[r2SCAN+rVV10] Be3ZnTe4 in No. 31: calculated density = 5.27 g cm⁻³, decomposition energy (negative if stable) = 12 meV atom⁻¹, E_coh per atom = 3.39 eV per atom
[the study of a defect (r2SCAN, against HSE06's band edges)] Ga32NiAs32 in No. 160, interstitial H (H_i): defect formation energy (DFE) with E_F at the center of the band gap, under defect-favoring growth conditions = 1.36 eV
[r2SCAN meta-GGA] NiFeSi4 in No. 123, (112) slab, spin polarisation off: γ_surf = 1.76 J/m2
[r2SCAN+rVV10] Li8Ge2TeSe7 in Pmn21: magnetic moment per atom = 0.00 μB/atom
[r2SCAN meta-GGA] MnCoNi3Pt4 in Cm: shear modulus G = 80 GPa, E = 212 GPa
[r2SCAN+U] CoNa2TeO6 in No. 146, neutral O-site vacancy (V_O), O-rich regime: E_f = 1.38 eV
[HSE06 hybrid DFT] Zn2Mg9As4Te5 in No. 166: computed min. direct gap = 1.97 eV
[r2SCANh] CsNaIn2O4 in R-3m: magnetic moment per atom = 0.00 μB/atom
[r2SCAN meta-GGA] sodium digermanate in No. 46, (010) slab: γ_surf = 1.06 J/m2
[r2SCANh] OsHf16Mg15N32 in No. 115: computed E_g = 1.70 eV
[r2SCAN+rVV10] LaBi3S8 in Cm, (310) surface: γ_surf = 0.55 J/m2
[r2SCAN meta-GGA] TiSc4Ge3 in No. 162: calculated density = 4.80 g cm⁻³, decomposition energy (negative if stable) = 9 meV atom⁻¹, E_coh per atom = 4.93 eV per atom, density of states at the Fermi energy = 0.52 per eV per atom